* InPd2Y2 (P4/mbm, tetragonal): r2SCAN field gradient Vzz (In) 9.23 ×10²¹ V/m², field gradient's asymmetry (In) 0.00, quadrupole coupling size (In) 172 MHz, highest NQR line (In) 28.7 MHz
* Na2PbPd (C2/m, monoclinic): r2SCAN mean Bader charge (Na) 0.77 e, mean Bader charge (Pd) -0.77 e, mean Bader charge (Pb) -0.76 e
* TlCu2BrCl2 (P21/m): r²SCAN+rVV10 mean electron mass 0.62 electron masses
* GeHfPt5 (P4/mmm, tetragonal): r2SCAN shear modulus 85.4 GPa, Young's modulus 227 GPa, Poisson ratio 0.33, density 17.9 g/cm³, hydrostatic bulk modulus 225 GPa, universal anisotropy index 0.17
* UCl2F2 (C2/m): r²SCAN+rVV10 volume 22 Å³ per atom
* Ag3O6Se (Cmc2_1, orthorhombic): r2SCAN theoretical band gap 0.0 eV
* Ba2Cl4Cu4O11Te4 (P-1, triclinic): r²SCAN+U electrons per atom (filled shells, Te 5p) 1.9, band centre from the valence band top (filled shells, Te 5p) -5.20 eV, electrons per atom (filled shells, Cl 3p) 5.6, band centre from the valence band top (filled shells, Cl 3p) -2.91 eV, electrons per atom (filled shells, O 2p) 5.1, band centre from the valence band top (filled shells, O 2p) -3.70 eV
* Ca2HfVO6 (C2/m): r²SCAN+U bulk over shear modulus 1.99, longitudinal sound speed 7.30 km/s, transverse sound speed 4.01 km/s, mean sound speed 4.47 km/s, Debye temperature 584 K, minimum lattice thermal conductivity 1.6 W/(m K)